formula	symmetry	system	functional	remark	result
alpha-quartz SiO2	-	defect pair of a substitutional zirconium impurity at the silicon site and the hydrogen interstitial (Zr(Si)–H(i)), total spin moment of 0 μB in the +1 charge state and 1 μB in the 0 charge state	HSE06	one charge is never the lowest (negative U); such values missed their lab check	E_rel (q = +1, from the q = 0 geometry) 1.40 eV; mean number of phonons emitted (Huang–Rhys factor) on relaxing in charge state +1 from the charge 0 geometry 47; ħΩ (charge +1, +1/0 configuration coordinate) 24 meV; E_rel (q = 0, from the q = +1 geometry) 1.39 eV; mean number of phonons emitted (Huang–Rhys factor) on relaxing in charge state 0 from the charge +1 geometry 44; ħΩ (charge 0, +1/0 configuration coordinate) 26 meV
bare a-HfO2	-	surface Hf atom (bonded to 5 O, and to O of the adsorbate; 1.7 Å below the adsorbate-free surface's top heavy atom) beside intact adsorbed MeOH, surface coverage 0.84 nm⁻²	r²SCAN ΔSCF on r²SCAN+rVV10 geometries	its lab check passed, but had no case like this; one small patch, and a learned potential made the glass; its calibration, in a metal, may not carry over; at best metastable, as a reacted form is lower; less sure for a transition metal in a compound	Hf 4f7/2 binding energy (referenced to the vacuum level of the adsorbate-free surface, calibrated to one measured line) 22.32 eV
(0001) surface of ruthenium with every fcc hollow occupied by one hydrogen atom	-	C atom (in a molecule with no bond to the surface; bonded to H, 2 C and Ru; one of 8 alike) of intact adsorbed Ru(EtCp)2, surface coverage 0.99 nm⁻²	r²SCAN on r²SCAN+rVV10 geometries	-	ground-state Bader charge of C -0.10 e; initial-state C 1s CLS range over like atoms (max − min) 0.16 eV
wurtzite ZnO with La on 12.5% of the cation sites and compensating vacancies on 6.25% of the cation sites	-	stress-free, one quasi-random Zn39La6O48 cell, uniform polarization reversal through the layered hexagonal structure	LDA	the same calculation in r2SCAN+rVV10 missed its lab check; real films switch at far lower fields	intrinsic coercive field for forward switching, from the steepest slope of the energy path 19.1 MV/cm; intrinsic Ec from the steepest slope of the path (backward) 15.5 MV/cm
bare Ir(111)	-	reaction CoCp2 → Co(C5H5)* + C5H5* (dissociative adsorption), 1.02 nm² cell	r²SCAN+rVV10	-	ZPE(adsorbed state before reaction) − ZPE(separated reactants) 0.04 eV; difference in zero-point energy between the product and the separated reactants (product minus reactants) 0.00 eV
monoclinic ZrO2	P21/c, no. 14	substitutional gold impurity at the zirconium site (Au(Zr)), charge 0, spin 1/2, about C1 symmetry, nucleus: O with 3 Zr at 2.08 to 2.18 Å, 2.71 Å from the atom with the most spin	HSE06	this charge is never the stable one	PAW-sphere p spin population of the atom 0.018 electrons
beta-Si3N4	-	defect pair of a substitutional carbon impurity at the silicon site and a substitutional titanium impurity at the silicon site (C(Si)–Ti(Si)), total magnetic moment 0 μB for q = -2 and 1 μB for q = -3, metastable configuration at q = -2	HSE06	it has rearranged away from the named sites	ΔQ (-2/-3) 1.11 amu^½ Å; largest single-atom relaxation between charge states -2 and -3 0.11 Å